Simulation summary

Q: What does OFR2 give for hexagonal MoAl5 in P6322 (remark: doubtful: it includes the strain energy of another functional's geometry)?
A: The relative energy E_rel (reference: P321 structure) is -3.34 meV per atom.